Simulation summary

1. HfZrGeC [P-6m2]: r2SCAN reflectance (450 nm) 52 %, reflectance (550 nm) 51 %, reflectance (633 nm) 51 %, reflectance (650 nm) 51 %
2. trigonal Al2Ni3Mn [#164]: r2SCAN reflectance (450 nm) 44 %, reflectance (550 nm) 52 %, reflectance (633 nm) 54 %, reflectance (650 nm) 54 %
3. Zr4PTe4 [C2/m]: r2SCAN+rVV10 reflectance (450 nm) 41 %, reflectance (550 nm) 47 %, reflectance (633 nm) 49 %, reflectance (650 nm) 49 %
4. rhombohedral ZnCu3Mg2 [#166]: r2SCAN reflectance (450 nm) 59 %, reflectance (550 nm) 74 %, reflectance (633 nm) 78 %, reflectance (650 nm) 79 %
5. hexagonal Ti3Zr3GeSi2 [#189]: r2SCAN reflectance (450 nm) 43 %, reflectance (550 nm) 45 %, reflectance (633 nm) 59 %, reflectance (650 nm) 59 %
6. HfZrNi2Pd2In2 [P-4m2]: r2SCAN reflectance (450 nm) 42 %, reflectance (550 nm) 41 %, reflectance (633 nm) 48 %, reflectance (650 nm) 47 %
7. orthorhombic SnGa3Mg [#59]: r2SCAN reflectance (450 nm) 83 %, reflectance (550 nm) 81 %, reflectance (633 nm) 78 %, reflectance (650 nm) 78 %
8. tetragonal Bi2Sn2InPt7 [#139]: r2SCAN reflectance (450 nm) 63 %, reflectance (550 nm) 63 %, reflectance (633 nm) 63 %, reflectance (650 nm) 61 %
9. monoclinic Pd3Ca2Si2 [#12]: r2SCAN reflectance (450 nm) 39 %, reflectance (550 nm) 45 %, reflectance (633 nm) 53 %, reflectance (650 nm) 55 %
10. monoclinic Ti4CN [#14]: r2SCAN reflectance (450 nm) 46 %, reflectance (550 nm) 46 %, reflectance (633 nm) 46 %, reflectance (650 nm) 46 %
11. tetragonal CuPt3Mg2Si4 [#115]: r2SCAN reflectance (450 nm) 44 %, reflectance (550 nm) 59 %, reflectance (633 nm) 68 %, reflectance (650 nm) 69 %
12. tetragonal Zn5Ag2Ir [#139]: r2SCAN reflectance (450 nm) 47 %, reflectance (550 nm) 57 %, reflectance (633 nm) 65 %, reflectance (650 nm) 65 %
13. tetragonal Ga4Ni4Ca [#137]: r2SCAN reflectance (450 nm) 41 %, reflectance (550 nm) 49 %, reflectance (633 nm) 56 %, reflectance (650 nm) 57 %
14. TiCo4Al3 [I4/mmm]: r2SCAN reflectance (450 nm) 48 %, reflectance (550 nm) 47 %, reflectance (633 nm) 43 %, reflectance (650 nm) 43 %
15. Hf2TaGe6 [C222]: r2SCAN reflectance (450 nm) 59 %, reflectance (550 nm) 57 %, reflectance (633 nm) 58 %, reflectance (650 nm) 59 %
16. orthorhombic BiIn5Mg4 [#47]: r2SCAN reflectance (450 nm) 86 %, reflectance (550 nm) 85 %, reflectance (633 nm) 84 %, reflectance (650 nm) 84 %
17. orthorhombic HfAsS [#71]: r2SCAN reflectance (450 nm) 43 %, reflectance (550 nm) 44 %, reflectance (633 nm) 40 %, reflectance (650 nm) 39 %
18. orthorhombic In3Sr2 [#64]: r2SCAN reflectance (450 nm) 58 %, reflectance (550 nm) 60 %, reflectance (633 nm) 61 %, reflectance (650 nm) 60 %
19. orthorhombic Pt2CuTe4 [#65]: r2SCAN+rVV10 reflectance (450 nm) 53 %, reflectance (550 nm) 54 %, reflectance (633 nm) 53 %, reflectance (650 nm) 53 %
20. tetragonal BiYLa [#139]: r2SCAN+rVV10 reflectance (450 nm) 40 %, reflectance (550 nm) 43 %, reflectance (633 nm) 47 %, reflectance (650 nm) 48 %
21. monoclinic Zn7Au4Ba3 [#12]: r2SCAN reflectance (450 nm) 58 %, reflectance (550 nm) 59 %, reflectance (633 nm) 61 %, reflectance (650 nm) 62 %
22. tetragonal Sn4Ba [#139]: r2SCAN reflectance (450 nm) 65 %, reflectance (550 nm) 63 %, reflectance (633 nm) 59 %, reflectance (650 nm) 58 %
23. FeNi6Ag [P4/mmm]: r2SCAN reflectance (450 nm) 64 %, reflectance (550 nm) 70 %, reflectance (633 nm) 71 %, reflectance (650 nm) 71 %
24. monoclinic GaPt2Sc2Ge3 [#8]: r2SCAN reflectance (450 nm) 50 %, reflectance (550 nm) 52 %, reflectance (633 nm) 52 %, reflectance (650 nm) 52 %